The reaction Ru(dmbd)(CO)3 → Ru(dmbd)(CO)2* + CO (Ru(dmbd)(CO)3 = tricarbonyl(2,3-dimethylbutadiene)ruthenium) at a full inhibitor layer of butylphosphonic acid (bound by BuPO3H2 + OH* → PC4H10O3* + H2O; 3.4 per nm²) on amorphous SiO2 surface with an OH density of 4.1 nm⁻² (1.45 nm² cell, gas at 10 Pa) was studied in transition-state theory on r2SCAN+rVV10 (remark: not checked against measurements; from a constrained structure, not a true saddle; one patch of a glass that a learned potential made; the slab has a lower form; with estimated vibrations), where its log10 of the attempt frequency for reaction from the adsorbed state in s⁻¹ at 250 °C equals 13.6 and its log10[k(250 °C)/s⁻¹] for the adsorbed precursor state reacting equals -34.7. AuZr2 [I4/mmm] (r2SCAN structure) was studied in r2SCAN with spin–orbit coupling + Boltzmann transport with a constant relaxation time (remark: the same calculation in r2SCAN missed its lab check on Hall coefficients for a constant mean free path; the lattice has imaginary phonons at 295 K in one or more functionals), where its ordinary RH at 295 K (H ∥ a, low-field limit, negative if electron-like) equals 6.11 ×10⁻¹⁰ m³/C, its RH (ordinary, B → 0, B ∥ c, T = 295 K, negative if electron-like) equals 1.08 ×10⁻¹⁰ m³/C and its ordinary RH at 295 K (low-field limit, directional average, negative if electron-like) equals 4.43 ×10⁻¹⁰ m³/C. Within ωB97M-V//PBE0-D3(BJ) in PySCF, the gas-phase reaction Al(dmap)Cl2 → AlHCl2 + CH3N(CH3)CH2C(CH3)O (dmap: 1-dimethylamino-2-propoxide) (remark: this method missed its lab check on main-group barriers; the saddle lies below the separated products) is found to have an activation enthalpy at 298 K (one step) of 245.0 kJ mol⁻¹. Within B2GP-PLYP-D3(BJ)//ωB97X-D3(BJ), the reaction ZrCl4(CO)(g) + e⁻ → ZrCl4(g) + CO⁺(g) + 2e⁻ (remark: not checked against measurements) is found to have a thermodynamic energy threshold E_thr at 0 K of 14.31 eV. Within harmonic transition-state theory on RPBE//rev-vdW-DF2, SiI2CH3(ads) → CH3(ads) + SiI2(ads) on Si-terminated t-WSi2(112) (remark: a pose with a barely broken bond is lower; only an estimate, as no saddle converged) is found to have a log10(k_rev/s⁻¹) at 300 °C, per site at unit coverages of -0.2. Within ωB97X-D3(BJ), the gas-phase conversion of Pt(CH2CHCH2)2 to Pt(CH2CHCH2)(SiH3) via silylation by SiH4 with release of CH3CHCH2 is found to have a d(Pt–Si) of the new bond in the first product of 2.33 angstrom, a Pt-Si Mayer BO (bond formed, product 1) of 1.01, a q_Hirshfeld(Pt) in product 1 of 0.17 e, a H-C bond length in the second product (bond formed by the reaction) of 1.10 angstrom and a Mayer bond order (MBO) of the newly formed H–C bond in the second product of 0.96. Within r2SCAN + Landauer transport, C at the asymmetric 33.6° grain boundary (-2 -13 5)/(-3 -3 2) (Σ33) in bcc Mo (lowest arrangement found, 2.86 solute atoms per nm²) (remark: this method missed its lab check on pure metals' clean boundaries; a lower structure may exist) is found to have a ΔγGB (specific resistance change from the clean GB) of 0.175 fΩ m², a Sharvin-corrected specific resistance of 1.01 fΩ m², an average reflection probability R for electrons incident from the (-2 -13 5) grain of 55.5 %, an average reflection probability R for electrons incident from the (-3 -3 2) grain of 54.9 % and a Landauer G/A of 0.5444 ×10¹⁵ S/m². Interstitial W in monoclinic HfO2 [P21/c] (charge -1, spin 1/2, about C1 symmetry, nucleus: O with 4 Hf at 2.15 to 2.26 Å, 3.03 Å from the atom with the most spin) was studied in r2SCAN on HSE06 geometries (remark: in a test radical the isotropic part was over 25% off the all-electron value), where its ¹⁷O Fermi contact term equals -46.0 MHz and its electron–nuclear dipolar coupling constant T for ¹⁷O (A∥ = A_iso + 2T) equals -6.86 MHz.